First-principles data

[PBE+U] Ag6CuVF12 (R-3): formation energy = -1.75 eV per atom
[WC] InGaAl4P6 (C222), +1.5% axial strain along [010] at fixed cross-section (remark: doubtful): mean electron effective mass = 0.35 electron masses
[r²SCAN] Ge2Sb2S5 (Cm): shortest distance from Ge to its first shell of neighbours = 2.375 Å, longest distance from Ge to its first shell of neighbours = 3.303 Å
[GGA-PBE] NbWCN (Pmm2), +4.5% shear strain between [010] and [001]: mean distance to the nearest neighbour = 2.189 Å, shortest distance from Nb to its first shell of neighbours = 2.229 Å, longest distance from Nb to its first shell of neighbours = 2.265 Å
[WC] CuAu-ordered Ga2AsP, -4.5% biaxial strain parallel to (001): hole mass (harmonic mean over directions) = 0.152 m_e
[r²SCAN] Sc2ZnSiO6 (P21/c): calculated band gap = 5.02 eV
[PBEsol+D3] In2SeS, sheet, +4% uniaxial strain in its plane, at right angles to a shortest lattice vector: calculated smallest direct gap = 1.635 eV
[GGA-PBE] Na4LiF5 (I4/mmm), -1% biaxial strain in the (001) plane: lattice constant a = 3.240 Å, lattice constant c = 22.94 Å, density = 2.674 g/cm³, mean distance to the nearest neighbour = 2.211 Å, shortest distance from Li to its first shell of neighbours = 2.122 Å, longest distance from Li to its first shell of neighbours = 2.291 Å
[PBE+D3(BJ)-ATM] SnZrO3 (R3m), +1% biaxial strain in the (0001) plane, other dimensions held: lowest optical phonon at the zone centre (negative if imaginary) = 133.6 cm⁻¹, mean electronic relative permittivity = 5.794, long-wavelength refractive index (mean over directions) = 2.407, birefringence (extraordinary less ordinary index) = -0.121
[GFN1-xTB (tight binding)] InAlP2 (F-43m): volume = 23.8 Å³ per atom
[PBE+U] CaFe2As2O8 (P1): calculated gap between filled and empty bands at the mesh's k-points, which can be wider than the band gap (0 if under 0.1 eV) = 2.24 eV
[PET-OMat-S (machine-learned potential)] NbW4 (Fmmm): formation energy = -0.03 eV per atom